HSE06@PBE run on SnCdO2 [No. 99] finished: theoretical minimum direct band gap = 1.458 eV